Computed values

We ran HSE12s on Ag2 Cr1 O2 [P-3m1] (spins parallel) and found that its net magnetic moment μ is 0.6 Bohr magnetons per atom.
We ran MACE-MPA-0 (machine-learned potential) on Al3 B1 P3 Sb1 [Amm2] and found that its atomic volume is 20 Å³/atom.
When Ag2 Br4 K1 Rb5 [C2/m] (-2.25% uniaxial strain along [100], other dimensions held) is calculated with DFT (r2SCAN), the average electron effective mass is 0.69 m_e.
We ran DFT (r2SCAN) on K2MoF6 [P-3m1] (remark: doubtful: the cells may be in different spin or electronic states, so their differences needn't come from the stated change) and found that its DOS near EF (about ±0.2 eV) is 0.848 states/eV per atom, its spin polarisation near the Fermi level is 100 % and its largest atomic spin magnetic moment is 1.736 μ_B.
We ran DFT (PBEsol) on Rh1 Zr1 [Cmmm] and found that its formation energy from the elements is -0.8 eV/atom.
When ErZrCo2 [Fm-3m] (+3% biaxial strain in the (110) plane, other dimensions held) is calculated with hybrid DFT (HSE06), the DOS near EF (about ±0.2 eV) is 0.488 states/eV per atom, the spin polarisation near the Fermi level is 20.07 %, the largest atomic spin magnetic moment is 2.724 μ_B, the energy relative to the unstrained structure is 21.17 meV atom⁻¹ and the average in-plane normal stress (+ tensile, − compressive) is 5.736 GPa.
We ran PET-OMAD-S (machine-learned potential) on C1 N2 Ti1 Zr2 [P3m1] (+2.4% shear strain between [0001] and [1-100]) and found that its energy relative to the unstrained structure is 3.713 meV atom⁻¹ and its τ is 4.335 GPa.
When Al3 Ni1 Pt1 Rh1 [Cmmm] is calculated with PET-OMAD-S (machine-learned potential), the energy difference ΔE with respect to the I4/mmm ordered configuration is 4.822 meV atom⁻¹.